[r2SCAN] triclinic ReTc2Se4 (space group #1): closest Tc–Se contact distance = 2.49 Å, closest Re–Se contact distance = 2.51 Å
[r2SCAN] tetragonal MoPdPt14 (space group #123): closest Mo–Pt contact distance = 2.74 Å, dNN(Pt–Pt) = 2.75 Å, closest Pd–Pt contact distance = 2.77 Å
[r2SCAN] Pd2Pt6Cu (space group P-6m2): dNN(Pt–Pt) = 2.62 Å, closest Pt–Cu contact distance = 2.64 Å, dNN(Pd–Pd) = 2.72 Å
[r2SCAN] cubic TaAl10 (space group #227): closest Ta–Al contact distance = 2.59 Å, dNN(Al–Al) = 2.66 Å
[r2SCAN+U+rVV10] InV(BF4)F2 (space group P1): closest B–F contact distance = 1.39 Å, closest V–F contact distance = 1.97 Å, closest In–F contact distance = 2.24 Å
[r2SCAN] rhombohedral Sr2YBiO6 (space group #148): closest Bi–O contact distance = 2.10 Å, closest Y–O contact distance = 2.23 Å, closest Sr–O contact distance = 2.51 Å
[r2SCAN+U] orthorhombic Ba8Mn8O23 (space group #38): closest Mn–O contact distance = 1.85 Å, closest Ba–O contact distance = 2.71 Å
[r2SCAN] tetragonal YVMnSi2 (space group #119): dNN(Si–Si) = 2.39 Å, closest Mn–Si contact distance = 2.48 Å, closest V–Si contact distance = 2.48 Å, closest Y–Si contact distance = 3.04 Å
[r2SCAN] rhombohedral Ca2Ag15In2 (space group #166): dNN(Ag–Ag) = 2.77 Å, dNN(In–In) = 2.92 Å, closest Ca–Ag contact distance = 3.34 Å
[r2SCAN] tetragonal HfTa2Mo (space group #123): closest Ta–Mo contact distance = 2.76 Å, closest Hf–Ta contact distance = 3.01 Å
[r2SCAN] hexagonal CrTa3Se6 (space group #182): closest Cr–Se contact distance = 2.56 Å, closest Ta–Se contact distance = 2.59 Å
[r2SCAN] Y6Ru5Zn (space group Cmmm): closest Y–Ru contact distance = 2.91 Å, closest Y–Zn contact distance = 2.99 Å
[r2SCAN] cubic AcAg3Sc4O12 (space group #204): closest Ag–O contact distance = 2.03 Å, closest Sc–O contact distance = 2.11 Å, closest Ac–O contact distance = 2.74 Å
[r2SCAN] orthorhombic MgCu2Ga3 (space group #71): closest Cu–Ga contact distance = 2.42 Å, closest Mg–Cu contact distance = 2.75 Å
[r2SCAN] MgPd6Al8 (space group R-3): closest Pd–Al contact distance = 2.51 Å, closest Mg–Pd contact distance = 2.63 Å
[r2SCAN+U] RaCuFeCmO5 (space group P4mm): closest Fe–O contact distance = 1.84 Å, closest Cu–O contact distance = 1.98 Å, shortest Cm–O bond length = 2.46 Å, closest Ra–O contact distance = 2.81 Å